[r²SCAN+rVV10] AgMgAlCl6 (space group P312): E_form = -1.69 eV/atom
[DFT-PBEsol] CoPV (space group Pnma): E_form = -0.95 eV/atom
[r²SCAN+rVV10] MoSSe (space group R3m): E_form = -0.87 eV/atom
[DFT-r2SCAN] Ag2F4Mg (space group I4/mmm): E_form = -2.26 eV/atom
[DFT-r2SCAN] AgBiCl6Cs2 double perovskite: E_form = -1.59 eV/atom
[DFT-r2SCAN] AsO4Sb (space group Pnma): E_form = -1.35 eV/atom
[DFT-r2SCAN] Li4Pd2HF (space group P-3m1): E_form = -1.07 eV/atom
[DFT-r2SCAN] BrNbO2 (space group Cmcm): E_form = -2.17 eV/atom
[DFT-r2SCAN] CdHgO6Ti2 (space group Pmn21): E_form = -2.30 eV/atom
[r²SCAN+rVV10] CsMnBi (space group P4/nmm): E_form = -0.40 eV/atom
[DFT-r2SCAN] O2Pt (space group Pnma): E_form = -0.58 eV/atom [measured: O2Pt (phase not stated): formation enthalpy -134 kJ/mol (298 K)]
[r²SCAN+rVV10] Br3CsSn (space group Imma): E_form = -1.35 eV/atom
[DFT-PBE] B6CeMn2 (space group Immm): E_form = -0.61 eV/atom
[DFT-r2SCAN] CaCl3Li (space group C2/c): E_form = -2.45 eV/atom
[r²SCAN+rVV10] K4Ge(P2S6)2 (space group C2/c): E_form = -0.79 eV/atom
[DFT-r2SCAN] GeLaSi (space group I41md): E_form = -0.70 eV/atom
[r²SCAN+rVV10] AsAuTe (space group P213): E_form = 0.03 eV/atom
[HSE06+D3] BiSbTe3 (space group R3m): E_form = -0.19 eV/atom
[DFT-HSE06] CaLi2Sn (space group Fm-3m): E_form = -0.56 eV/atom
[r²SCAN+rVV10] olivine-type Mg2Se4Sn: E_form = -1.02 eV/atom
[DFT-r2SCAN] KOs2Si2 (space group I4/mmm): E_form = -0.08 eV/atom
[DFT-r2SCAN] CsPbF3 (space group Pnma): E_form = -2.70 eV/atom
[r²SCAN+rVV10] AcLiSb2Se (space group P21/m): E_form = -1.24 eV/atom
[r²SCAN+rVV10] orthorhombic perovskite O3SnSr (space group Pnma): E_form = -2.57 eV/atom